Simulation summary

compound, case, functional, remark, ground-state QTAIM charge of O [e], "net Bader charge of the core-ionized oxygen atom, core-hole charge included [e]", Bader electrons gained by the adsorbate upon core-hole creation (overestimates the charge transfer)
"OH/H-terminated Si(100)-(2×1) (one of each per dimer, all OH on the same side of the dimer row)", "O atom (in a molecule with no bond to the surface; bonded to C and Si; accepting 2 H bonds from O) of intact adsorbed SiMe3(OMe), coverage = 0.85/nm2", r2SCAN on r2SCAN+rVV10 geometries, "the surface is metastable, as it has a lower form", -1.38, -0.80, 0.09